First-principles data

With HSE06-D3(BJ)//r²SCAN+rVV10 with a ωB97M-V cluster correction, we obtain for the etch step (*N)SiCl3 + Cl2(g) → *NCl + SiCl4(g) (Cl2 breaking the last Si-N back bond; once the site has reacted with 2 HCl) on β-Si3N4(0001) with 6.0 Cl and 6.0 NH per nm² (1.50 nm² cell) (remark: not checked against measurements; includes the strain of a crowded layer) a pre-reaction adsorption energy (negative = favorable) of -0.23 eV, an energy of reaction for infinitely separated reactants and products of -0.64 eV, a reaction energy before product desorption (relative to isolated reactants) of -1.06 eV and an energy required to desorb the volatile reaction product of 0.42 eV.
With HSE06-D3(BJ)//r²SCAN+rVV10, we obtain for the etch step F2(g) → F (on the site's neighbour Si) + F (on the site's own Si), with the surface's Si-Si parted (the first reaction of F2 near the Si-Si back bond of (*Si)(*SiF)2SiF) on F-Si(110) surface with each top Si atom singly terminated (1.25 nm² cell) (remark: not checked against measurements) a pre-reaction adsorption energy (negative = favorable) of -0.04 eV and an E_rxn (product minus isolated reactants) of -6.66 eV.
Calculations on the reaction WF6 → WF5* + F* (dissociative adsorption) on clean monoclinic HfO2(-111) (1.31 nm² cell) with rev-vdW-DF2//r²SCAN+rVV10 (remark: not checked against measurements) yield an adsorption energy prior to reaction, negative for binding of -2.11 eV, an energy change on going from the separated reactants to the product of -2.22 eV and a reaction energy at the most stable site found, from separated reactants to product of -2.23 eV.
With HSE06-D3(BJ)//r²SCAN+rVV10 with a ωB97M-V cluster correction, we obtain for the reaction O-SiHMe(OEt)* + H2O → O-SiHMe(OH)* + EtOH (co-reactant's ligand exchange; following O-H* + SiHMe(OEt)2 → O-SiHMe(OEt)* + EtOH; the grafted Si is bonded to one O of the surface) on hydroxylated α-cristobalite SiO2(101) (single silanols, 4.9 OH/nm²) (1.63 nm² cell) (remark: not checked against measurements) an adsorption energy prior to reaction (negative values indicate binding) of -0.76 eV, an energy of reaction ΔE_r (reactants and products both separated) of 0.10 eV, a reaction energy ΔE_r before product desorption, referenced to the separated reactants of -0.73 eV and an energy cost of releasing the product molecule from the surface into the gas phase of 0.83 eV.